DFT results

crystal, symmetry, case, method, result
ferroelectric orthorhombic zirconium oxide, -, Pt substituting for Zr, DD-RSH-CAM, "nearest-neighbour Pt–O distance, charge state +2 1.92 Å; Δr(Pt) from the lattice site, q = +2 0.41 Å; nearest-neighbour Pt–O distance, charge state +1 1.96 Å; Δr(Pt) from the lattice site, q = +1 0.39 Å; nearest-neighbour Pt–O distance, charge state 0 1.98 Å; Δr(Pt) from the lattice site, q = 0 0.35 Å"
wurtzite ZnO, P63mc, Pt on Zn's site, HSE06 hybrid DFT, "nearest-neighbour Pt–O distance, charge state -1 2.02 Å; Δr(Pt) from the lattice site, q = -1 0.81 Å"